According to DFT-HSE06, Au₆In₅Bi (space group R32, No. 155) (remark: doubtful) has a ΔH_mix relative to AuBi (P63/mmc) and AuIn (P63/mmc) of -4.372 meV atom⁻¹.
At the PET-OMat-S (machine-learned potential) level, Au₂InBi (space group P6̄m2, No. 187) shows a ΔH_mix relative to AuBi (P63/mmc) and AuIn (P63/mmc) of 7.897 meV atom⁻¹.